Simulation summary

- rhombohedral BaO₃Ti (R3m, No. 160), Mo_Ti: r²SCAN with HSE06 band edges (remark: a further charge may be stable) maximum stable charge state 2 e, lowest thermodynamically stable charge state -1 e
- Re on Ti's site in amorphous Ti38B25N37, mean over sites: PBEsol on r²SCAN geometries (remark: not checked against measurements; a learned potential made the glass; sites were chosen for an easy hop of the host's atom) solute–vacancy binding energy for an adjacent Ti vacancy (positive = attraction) -0.14 eV
- amorphous phase of In-Ga-Zn-O with 10:1:1 cation stoichiometry, Ga atom (bonded to 4 O; 2.31 Å from the defect) at interstitial H (charge -1; as H on metal; nearest metals In at 1.9 Å, In at 2.1 Å, Ga at 2.3 Å, Ga at 2.6 Å and In at 2.8 Å): r2SCAN (remark: such values missed their lab check; a learned potential made the glass; usually not the lowest form at this charge) quadrupole interaction constant C_Q of the ⁷¹Ga nucleus 14.6 MHz, quadrupole asymmetry parameter η 0.13
- pristine Pd(111), W atom (in F5W; bonded to 5 F, and to 3 Pd of the surface) of the adsorbed product of the step WF6 → WF5* + F*, areal coverage of 0.95 per square nanometer: RPBE ΔSCF on r²SCAN+rVV10 geometries (remark: not checked against measurements; the product may have lower forms; less sure for a transition metal in a compound) shift in W 4f7/2 core ionisation energy (binding energy plus adsorbate-free surface work function) relative to tungsten attached to 6 F in WF₆ gas -5.98 eV
- intermediate of the gas-phase ligand exchange Ru(MeCp)2 + AlCl3 → Ru(MeCp)Cl + Al(MeCp)Cl2, S = 0, new bonds formed and old bonds not yet broken: PBE0-D3(BJ)//ωB97X-D3(BJ) (remark: not checked against measurements) ΔH_298 with respect to the isolated reactants 59.1 kJ/mol
- PdSi (Pnma, No. 62), unsupported nanowire of diameter 0.43 nm with its axis along [001], made, wire stoichiometry Pd₃Si₃, 6 atoms in the 1D unit cell: r2SCAN broken-bond fraction of the ideal bulk-truncated structure (bulk bonds ≤ 2.93 Å) 59 %, fraction of atoms with CN < CN_bulk in the ideal bulk-truncated structure 100 %
- adsorbed Si₂H₆ reacting with adsorbed Cl to give adsorbed SiH₃SiH₂ plus adsorbed HCl on the Si-terminated (111) surface of CoSi₂ precovered with 9.0 Cl per nm², slab cell with a surface area of 1.12 nm²: optB88-vdW//rev-vdW-DF2 (remark: the same calculation in rev-vdW-DF2 missed its lab check on clean surfaces' barriers; the surface itself rearranges; the layer rearranges into a higher form than its reference, and a lower one may exist; the barrier may be too high, as the path starts above the reactants' lowest state; may include a further rebuilding of the surface) activation energy relative to the separately adsorbed reactants 2.74 eV
- reaction Ni(Me-amd)2(g) + 7/2 CH3OH(g) → Ni(s) + 7/2 CO(g) + 2 N2(g) + 8 CH4(g), Me-amd: N,N'-dimethylacetamidinate: r²SCAN+rVV10//rev-vdW-DF2 (remark: this method missed its lab check, putting depositions too far uphill) ΔE_elec of reaction -1.44 eV, reaction free energy at 200 °C with each gas at 1 bar -8.13 eV, reaction free energy at 300 °C with each gas at 1 bar -9.34 eV, reaction free energy at 400 °C with each gas at 1 bar -10.53 eV
- amorphous W₄₈Si₁₂C₄₀ (a-W₄₈Si₁₂C₄₀), melt-and-quench method: LDA on PBEsol geometries (remark: some light atoms bonded to each other; a learned potential made the glass) density of states at the Fermi energy N(EF) 0.40 states/(eV atom)
- hydroxylated α-Al₂O₃(1-102) surface with 4.1 nm⁻² terminal and 4.1 nm⁻² bridging OH, reaction O-H* + TiCl4 → O-TiCl3* + HCl (first ligand exchange), A_cell = 1.22 nm²: r²SCAN+rVV10 (remark: other bonds change too) newly formed Ti–O bond distance in the final state 1.70 Å
- HfO₂ (monoclinic, (010) orientation) between TiN(001) electrode layers, Hf atom (bonded to 6 O at 2.14 to 2.48 Å and 1 Hf at 3.08 Å; 2.1 Å from the defect's centre; 3.1 Å into the monoclinic HfO2(010) from the electrode's outer plane) at an O vacancy (4.4 Å into the monoclinic HfO2(010) from the electrode's outer plane) in a stack: PBEsol ΔSCF on r²SCAN geometries (remark: atoms' shifts narrowly missed their lab check; one small model of the interface; the stack has a lower, rebuilt form; the oxide's binding energies are probably too high) Hf 4f BE shift vs. HfF₄(g) (solid from EF, gas from E_vac) -9.17 eV
- H-saturated Si(100)-2×1 (two H per dimer, one on each Si), reaction Si-H* + Zr(MeCp)2Me(OMe) → Si-Zr(MeCp)2(OMe)* + CH4 (ligand exchange on a hydrogen-ended surface), A_cell = 1.18 nm²: transition-state theory on rev-vdW-DF2//r²SCAN+rVV10 (remark: not checked against measurements; crowded by its periodic images) log10 k for the surface reaction of the adsorbed reactant (k in s⁻¹, 100 °C) -2.4, log10 k for the surface reaction of the adsorbed reactant (k in s⁻¹, 200 °C) 0.9, log10 k for the surface reaction of the adsorbed reactant (k in s⁻¹, 300 °C) 3.0, log10 k for the surface reaction of the adsorbed reactant (k in s⁻¹, 400 °C) 4.4